First-principles data

chromic fluoride (#167), (10-10) surface, d_slab = 7.1 Å by r2SCAN -> largest atomic spin magnetic moment 2.398 μ_B
HgZn5S3Se3 (P3m1), P substituting for S (next to 3 Hg and 1 Zn), 1 in 9 by PBE -> ΔE_sub 1.4 eV
W4S7Se (#156) by PBE+D3(BJ) -> unit-cell edge length a 3.169 Å, cell parameter along the c axis 24.42 Å
indium monobismuthide, slab model of the (100) surface, thickness ~10 Å, Sb replacing the outermost Bi atoms by RPBE -> theoretical band gap 0.0 eV
titanium(IV) carbide (#194), (0001) surface, d_slab = 8.6 Å by rVV10 -> electron affinity 4.3 eV
WMoSe2Te2 (#156), neutral H at an interstitial site, relative to the pure elements, supercell of 24 atoms by PBE (remark: doubtful: it includes the strain energy of another functional's geometry) -> E_f 0.8 eV
TiNiGe2 (Pmn21) by PET-OMat-S (machine-learned potential) -> bulk modulus K 111 GPa
NaScSi2O6 (#15), (001) surface, d_slab = 5.1 Å by LDA (remark: doubtful: it includes the strain energy of another functional's geometry) -> surface energy σ 1.6 J/m²